formula & case & method & remark & result \\
\hline
WO3(001) (monoclinic, initially bare) after O → S substitution at 5.5 nm⁻² & reaction O(surface) + H2S(g) → S(surface) + H2O(g), simulation cell with a 1.08 nm² cross-section parallel to the surface & rev-vdW-DF2//r2SCAN+rVV10 & not checked against measurements & mean ΔE_rxn from zero up to this coverage 0.24 eV; mean energy of reaction for raising the coverage from 3.7 per nm² to this value 0.53 eV \\
reconstructed hydroxylated tetragonal SrTiO3(001) with SrO termination, μ2-OH bridging two Sr plus lattice OH, after adsorption of 0.8 HCl/nm² & reaction HCl(g) → HCl(surface, split or whole), simulation cell with a 1.21 nm² cross-section parallel to the surface & (RPA+rSE)@PBEsol//r2SCAN+rVV10 & not checked against measurements; a rebuilt layer, which a real surface needn't reach; rSE may overbind here & mean ΔE_rxn from zero up to this coverage -1.91 eV \\